Simulation summary

| compound | symmetry | method | NN Ir–O separation [Å] | NN Ni–O separation [Å] |
|---|---|---|---|---|
| NiIrO4 | Cmmm | DFT-r2SCAN | 1.85 | 1.97 |